(0001) cleavage through a layer of substitutional Ta on Co sites in Co (cobalt) [#194] (4.78 Ta per nm² or 1 per 4 primitive cells of the plane, neutral cell, cut between atomic planes 1.98 Å apart) was studied in r2SCAN+rVV10 on rescaled PBEsol geometries (remark: the same calculation in PBEsol missed its lab check), where its change in relaxed work of separation per Ta atom (bulk-to-surface segregation energy, negative if embrittling) equals 0.04 eV and its relative change in relaxed work of separation with respect to the pure crystal equals 0.6 %. Within HSE06 at r2SCAN's lattice, Ca on Ga's site next to N on O's site in beta-Ga2O3 [C2/m] (charge +3, at a 6-fold site of Ga and a 3-fold site of O, C1 symmetry, local vibrational mode: the 2nd highest of 2, an asymmetric O-N-O stretch) (remark: its lab check passed, but had no case like this) is found to have a harmonic wavenumber ν̃ of 1035 cm^-1. Within unimolecular rate theory on ωB97M-V//PBE0-D3(BJ), gaseous CH2CCHNCH2 (10 Pa in 100 Pa of N2) (remark: this method missed its lab check on main-group rates; faster routes may be missing) is found to have a log10(k_max / s⁻¹) for total one-step unimolecular decomposition at 100 °C, with k_max an upper bound of -18.8, a log10(k_max / s⁻¹) for total one-step unimolecular decomposition at 200 °C, with k_max an upper bound of -11.1, a log10(k_max / s⁻¹) for total one-step unimolecular decomposition at 300 °C, with k_max an upper bound of -6.3, a log10(k_max / s⁻¹) for total one-step unimolecular decomposition at 400 °C, with k_max an upper bound of -3.0 and a lower bound on the temperature at which the total one-step unimolecular decomposition rate reaches 0.01 s⁻¹ of 445 °C. A Cl atom (in Cl4HMo; bonded to Mo; 2.3 Å above the adsorbate-free surface's top heavy atom; one of 3 alike) of reacted MoOCl4 (split into Cl4Mo (on H) and O (on Si)) on Si(100)-(2×1) with two H atoms per dimer, one at each end (coverage 0.85 per nm²) was studied in HSE06 ΔSCF on r2SCAN+rVV10 geometries (remark: its lab check passed, but had no case like this; other products may be lower), where its Cl 2p3/2 BE (vs. E_vac of the adsorbate-free surface, one-point calibration to experiment) equals 203.79 eV. the ligand redistribution TaH2I3(g) + BH3(g) → TaH3I2(g) + BH2I(g) was studied in collision-limit rate theory on r2SCAN-D4//ωB97X-D3(BJ) (remark: not checked against measurements; no saddle was found, and the real rate may be far lower; the pair may be trapped as a complex), where its log10 of an upper limit on the rate constant (cm³ molecule⁻¹ s⁻¹) at 100 °C in the high-pressure limit equals -19.3, its log10 of an upper limit on the rate constant (cm³ molecule⁻¹ s⁻¹) at 200 °C in the high-pressure limit equals -16.8, its log10 of an upper limit on the rate constant (cm³ molecule⁻¹ s⁻¹) at 300 °C in the high-pressure limit equals -15.1 and its log10 of an upper limit on the rate constant (cm³ molecule⁻¹ s⁻¹) at 400 °C in the high-pressure limit equals -13.9. Ti substituting for Co at the coincidence interface of Si-terminated CoSi2(111) with Ru(0001) (one solute atom per 0.86 nm², matched at 7:13 surface cells, rotated by 5.2°, Ru strained by 2% and 2%) was studied in DFT-r2SCAN (remark: not checked against measurements; an idealized interface, with no sites tried inside the Ru), where its segregation energy from its most stable form, off the lattice sites beside an empty Co site, in bulk CoSi2 (negative if bound) (most stable site) equals -1.08 eV. Within DFT-HSE06, an O vacancy with 2 La in place of Hf and Zr beside it near the interface of orthorhombic Hf0.5Zr0.5O2(100) on amorphous Al2O3 (0.0 Å into the amorphous Al2O3 from interface 1) (remark: one site in one model; a lower structure may be missing; a hybrid's energy for a metal is a doubtful reference; not checked against measurements) is found to have a passivation reaction energy (negative if exothermic) exchanging atoms with double hcp La, hcp Hf and hcp Zr (Fermi level at mid-gap of orthorhombic Hf0.5Zr0.5O2) of 2.45 eV. the gas-phase ion-pair formation e⁻ + MgPhCl → MgCl⁻ + Ph⁺ + e⁻ was studied in B2GP-PLYP-D3(BJ)//ωB97X-D3(BJ) (remark: not checked against measurements), where its thermochemical threshold E_th(0 K) equals 9.79 eV. interstitial H in a non-crystalline In-Sn-Zn mixed oxide (In:Sn:Zn = 3:1:2 by moles of metal) (145-atom sample no. 6) was studied in DFT-r2SCAN (remark: a learned potential made the glass; the activation energy is too high, to judge by measurements on In-Ga-Zn oxides), where its long-range diffusion barrier relative to the most stable site, q = +1 equals 1.21 eV. the splitting of adsorbed SiFI2 into adsorbed SiFI and one iodine adatom on the silicon-terminated (210) face of HfSi (axis lengths b < c < a) was studied in harmonic transition-state theory on rev-vdW-DF2 (remark: this method missed its lab check on barriers), where its log10 of the forward rate constant in s⁻¹ at 200 °C equals 11.7, its log10 of the forward rate constant in s⁻¹ at 300 °C equals 11.8, its log10 of the forward rate constant in s⁻¹ at 400 °C equals 12.0 and its log10 of the reverse rate constant in s⁻¹ at 300 °C, per site at unit coverages equals 12.2. Within r2SCAN+rVV10, the reaction Zn-O + CH3OH → Zn-OCH3 + H-O of one molecule with one Zn-O bond in amorphous phase of InGaZnO4 (at one 1.99 Å bond picked as typical, with the attacked Zn bonded to 5 O, and the leaving O to 3 Zn and 1 Ga at angles of 101°, 105° and 132° to the bond, before the molecule comes) (remark: a learned potential made the glass) is found to have a Bader atomic charge Q of the attacked zinc centre of 1.33 e and a Bader charge of the leaving oxygen of -1.26 e. F on O's site in amorphous Ga-Zn oxide (Ga:Zn = 1:2) (at an O site originally bonded to Ga at 1.82 Å, Zn at 1.92 Å, Zn at 1.99 Å) was studied in DFT-HSE06 (remark: a learned potential made the glass; not checked against measurements; one site in one model), where its Fermi level, counted upwards from the conduction band minimum, at which the ion takes two electrons and parts into a neutral O vacancy and a distant ion (charge +1) equals 0.28 eV. A Ti atom (in C9H21O3Ti; bonded to 3 O, and to 3 O of the surface) of the adsorbed product of the step O-H* + Ti(OiPr)4 → O-Ti(OiPr)3* + iPrOH on hydroxylated m-HfO2(-111) with 2.3 terminal OH, 2.3 bridging OH and 2.3 H2O per nm² (coverage 0.76 per nm²) was studied in HSE06 ΔSCF on r2SCAN+rVV10 geometries (remark: its lab check passed, but had no case like this; its calibration, in a metal, may not carry over; the product may have lower forms; less sure for a transition metal in a compound), where its Ti 2p3/2 BE (vs. E_vac of the adsorbate-free surface, one-point calibration to experiment) equals 462.57 eV. a single Ar atom inserted into amorphous TiSi (in one cell, at the highest saddle of the easiest endless path, with nearby atoms Ti 2.34, Ti 2.40, Ti 2.45, Si 2.68 Å away) was studied in DFT-r2SCAN (remark: a learned potential made the glass), where its Bader effective charge of Ar equals -0.29 e, its est. partial vol. of Ar equals 32.0 Å³ and its largest displacement of any host atom (here Si) equals 1.68 Å. Within DD-r2SCAN, Fe on Ga's site next to interstitial H in wurtzite GaN [P63mc] (net spin 5 μB at charge +1 and 4 μB at charge 0, in a metastable form at charge +1) (remark: the carrier changes its orbital on the way; one vibration describes it poorly; from an extrapolated curve; such barriers missed their lab check, and real ones can be far lower) is found to have a classical barrier for electron capture at charge state +1 (configuration-coordinate diagram) of 0.29 eV. Within DD-RSH-CAM, Ti in an interstitial position in ordered AlSb0.75As0.25 [#215] (an ordered alloy) (remark: a lower state may be missing; this method missed its lab check on levels) is found to have a ZPL of the conduction-band-to-defect transition (initial charge state +2) of 0.85 eV, a relaxation energy E_rel (electron capture, initial charge +2) of 0.10 eV, an emission peak energy for radiative electron capture in charge state +2 of 0.75 eV and a spectral width of the emission at T = 300 K (e⁻ capture, initial q = +2) of 0.17 eV. An O atom (bonded to 3 In and 1 Zn at 2.11 to 2.26 Å) in amorphous indium zinc oxide with an atomic In:Zn ratio of 2:1 (defect-free, quenched sample 7) was studied in LAK on r2SCAN geometries (remark: such values missed their lab check; a learned potential made the glass), where its ¹⁷O quadrupolar coupling constant C_Q equals 2.41 MHz. Within PBEsol on HSE06 geometries, a vanadium-on-Si substitution adjacent to a Be-on-Si substitution in 4H-silicon carbide (4H polytype, charge 0, spin 1/2, on the hexagonal site of Si and the quasi-cubic site of Si, about C1 symmetry, nucleus: C with 4 Si at 1.89 to 1.90 Å, 2.97 Å from the atom with the most spin) is found to have an A_iso(¹³C) of 8.05 MHz, a b(¹³C) (where A∥ = a + 2b) of 7.41 MHz and a spin density integrated over the atom's Voronoi cell of 0.067 electrons. Within r2SCAN molecular dynamics, one impact of a neutral 25 eV Kr atom on monolayer WSe2 (incident along the normal, aimed at a point 0.1 Å from the highest W atom, on a line that passes 1.84 Å from Se at the top and 1.87 Å from Se at the top, slab at 0 K) (remark: one trajectory, not a mean) is found to have a largest depth attained by Kr along the inward normal from the uppermost host atom (negative above it) of -0.37 Å, a closest-approach distance r_min of the projectile to any selenium atom of 2.17 Å, a closest-approach distance r_min of the projectile to any tungsten atom of 2.15 Å, a highest recoil energy among the slab's selenium atoms of 3.06 eV and a highest recoil energy among the slab's tungsten atoms of 3.08 eV. Within rev-vdW-DF2, the surface reaction AlH2F* → AlHF* + H* on aluminum-terminated D023-ZrAl3(110) (remark: this method missed its lab check) is found to have a forward activation barrier from the adsorbed reactant of 0.27 eV and a transition-state level on the energy profile, with the gas-phase reactant as zero of -1.78 eV. Within HSE06 on r2SCAN geometries, a Ga atom (neighbours O at 1.86, 1.89 and 1.90 Å; H at 1.54 Å; nearest metal Ga at 3.09 Å; 1.54 Å from the defect) at an O vacancy holding one H (charge -1; as H on metal; the missing O was bonded to 3 Ga; nearest metals Ga at 1.7 Å, Ga at 1.8 Å, Ga at 2.2 Å, In at 3.2 Å and Ga at 3.4 Å) in amorphous indium gallium oxide with an atomic In:Ga ratio of 1:5 (remark: such values missed their lab check; a learned potential made the glass; metals trap two of the electrons, and in HSE06 such forms are almost never as stable as charge +1) is found to have a C_Q (e²qQ/h) of ⁷¹Ga of -15.8 MHz and an electric field gradient asymmetry parameter of 0.89. Within LAK ΔSCF on r2SCAN geometries, an O atom (of a hydroxyl; neighbours Ga at 1.88 Å (which has 4 O), Ga at 1.93 Å (5 O); H at 0.973 Å; 0.97 Å from the defect) at interstitial H (charge +1; as a hydroxyl; nearest metals Ga at 2.5 Å, Ga at 2.6 Å, Ga at 2.7 Å, Zn at 2.9 Å and Ga at 2.9 Å) in amorphous Ga-Zn oxide (Ga:Zn = 2:1) (remark: a learned potential made the glass; includes a lasting rearrangement of the glass; without the cell's charged background, about 0.2 eV higher per unit of positive charge) is found to have a ΔE_B(O 1s) with respect to the pristine-film O average of 1.76 eV. Within RPBE on r2SCAN geometries, Os on Zr's site in ZrN [Fm-3m] (remark: not checked against measurements) is found to have an Os impurity formation energy, referenced to bulk Os and bulk Zr of 5.85 eV. The removal of one surface atom as MgBr2(g) on hydroxyl-terminated MgO(111) slab with 13.1 bridging OH per nm², modified by substituting Br for 13.1 OH per nm² (0.92 nm² cell) was studied in rev-vdW-DF2//r2SCAN+rVV10 (remark: not checked against measurements; a rebuilt layer, which a real surface needn't reach; an upper bound), where its ΔE_removal at the most favorable site found, with any ligands drawn from the surface equals 2.31 eV.